At the LDA level, layered hexagonal phase of AlN containing calcium at 16.7% and titanium at 16.7% of the cation sites, constrained to stay flat (film constrained in plane to the (0001) net of the wurtzite phase, equibiaxial strain +1%, alloy modeled by one Al32Ca8Ti8N48 SQS) (remark: not checked against measurements) shows a lattice constant a of 3.261 Å and a lattice constant c of 4.422 Å.